Computed values

Ca2MnAl2Si3O12(OH) [P21/m], (001) surface, ending in half a plane of Al over CaO | r2SCAN+U | magnetic moment within the atomic spheres of the uppermost Mn atoms: 3.29 μ_B
Sr2MnTiO6 [Fm-3m], (111) surface, ending in half a plane of Mn over SrO3 | r2SCAN+U | magnetic moment within the atomic spheres of the uppermost Mn atoms: 2.22 μ_B
EuIrAl4Si2 (001) surface [P4/mmm, No. 123], terminated by half a plane of Eu, with Si beneath | DFT-r2SCAN | magnetic moment within the atomic spheres of the uppermost Eu atoms: 6.81 μ_B
LaNiB3O7 (110) surface [Cmme, No. 67], terminated by half a plane of BO, with O beneath | r2SCAN+U | magnetic moment within the atomic spheres of the uppermost Ni atoms: 1.69 μ_B
Ca5CoO6 [C2/m], (131) surface, ending in Ca5CoO6 over Ca5CoO6 | r2SCAN+U | magnetic moment within the atomic spheres of the uppermost Co atoms: 2.60 μ_B
Co13Ir2 (1-21) surface [P-1, No. 2], Co13Ir2-terminated, with Co13Ir2 beneath | DFT-r2SCAN | magnetic moment within the atomic spheres of the uppermost Co atoms: 2.04 μ_B | magnetic moment within the atomic spheres of the uppermost Ir atoms: 0.77 μ_B
OsBr4 (001) surface [Pbca, No. 61], terminated by 2 Br, with Os beneath | r2SCAN+rVV10 | magnetic moment within the atomic spheres of the uppermost Os atoms: 1.09 μ_B
Fe2TiO5 (100) surface [Cmcm, No. 63], Fe2TiO5-terminated, with Fe2TiO5 beneath | r2SCAN+U | magnetic moment within the atomic spheres of the uppermost Fe atoms: 3.82 μ_B
CaMnSn (001) surface [P4/nmm, No. 129], Ca-terminated, with Sn beneath | DFT-r2SCAN | magnetic moment within the atomic spheres of the uppermost Mn atoms: 4.12 μ_B
Mn2CoAl (110) surface [F-43m, No. 216], Mn2CoAl-terminated, with Mn2CoAl beneath | DFT-r2SCAN | magnetic moment within the atomic spheres of the uppermost Mn atoms: 3.71 μ_B | magnetic moment within the atomic spheres of the uppermost Co atoms: 1.52 μ_B
Ca2CuFeO3S (100) surface [P4/nmm, No. 129], Ca2CuFeO3S-terminated, with Ca2CuFeO3S beneath | DFT-r2SCAN | magnetic moment within the atomic spheres of the uppermost Fe atoms: 3.56 μ_B
NbRu (001) surface [P4/mmm, No. 123], terminated by half a plane of Ru, with Nb beneath | DFT-r2SCAN | magnetic moment within the atomic spheres of the uppermost Ru atoms: 0.05 μ_B
K2Cu3(SeO3)4 (010) surface [P-1, No. 2], K-terminated, with O beneath | DFT-r2SCAN | magnetic moment within the atomic spheres of the uppermost Cu atoms: 0.64 μ_B
Ce3BeCrS7 (11-20) surface [P63, No. 173], Ce-terminated, with CeS2, 2 S, Ce and 2 S beneath | DFT-r2SCAN | magnetic moment within the atomic spheres of the uppermost Ce atoms: 1.02 μ_B | magnetic moment within the atomic spheres of the uppermost Cr atoms: 2.66 μ_B
C10H12FeN6O2PdS4 (011) surface [P-1, No. 2], C-terminated, with H beneath | r2SCAN+rVV10 | magnetic moment within the atomic spheres of the uppermost Fe atoms: 3.54 μ_B
CuB4O7 [Cmcm], (010) surface, ending in O over 2 B (out of B2O4), Cu, 4 O (out of B2O4) and 2 O | DFT-r2SCAN | magnetic moment within the atomic spheres of the uppermost Cu atoms: 0.69 μ_B